When SiCl3F* → SiCl3* + F* on the Si-terminated NiSi2(111) surface is calculated with harmonic transition-state theory on RPBE//rev-vdW-DF2 (remark: only an estimate, as no saddle converged; the reactant is unbound in this method, so this means little), the log10 kf(200 °C) in s⁻¹ is 1.8, the log10 kf(300 °C) in s⁻¹ is 3.6 and the log10 kf(400 °C) in s⁻¹ is 4.8. When the reaction O-[C3H9Si]* + HfCp2Me2 → O-Hf(C5H5)2Me* + [C3H9Si]Me (HfCp2Me2 = bis(cyclopentadienyl)dimethylhafnium) at a full inhibitor layer of (dimethylamino)trimethylsilane (bound by SiMe3(NMe2) + H* → SiC3H9* + C2H7N; 2.8 per nm²), less one molecule per cell, on amorphous SiO2 with 4.1 OH per nm² (1.45 nm² cell) is calculated with ωB97M-V//r²SCAN+rVV10 (remark: not checked against measurements; one patch of a glass that a learned potential made; the separated products may be too high; the slab has a lower form), the overall reaction energy, separated reactants to separated products is -0.79 eV. We ran PBEsol on pseudomorphic V/Fe(100) (remark: the same calculation in r2SCAN+rVV10 missed its lab check on wetting) and found that its formation energy per atom of monolayer 1 relative to the unstrained bulk metal (negative = wetting) is -0.15 eV, its formation energy per atom of monolayer 2 relative to the unstrained bulk metal is -0.06 eV, its formation energy per atom of monolayer 3 relative to the unstrained bulk metal is -0.03 eV, its Δγ = (EML/sub − E_sub − N E_bulk)/A is -0.30 J/m^2 and its burial energy per atom of the first monolayer, below the substrate's top layer is -0.21 eV. We ran RPBE on one Al atom adsorbed on O-covered TiN(111) (1 ML O at the positions of the next N plane) (remark: the same calculation in r2SCAN+rVV10 missed its lab check on barriers; an idealized termination) and found that its hopping diffusion barrier E_hop along the lowest-barrier direction is 0.412 eV.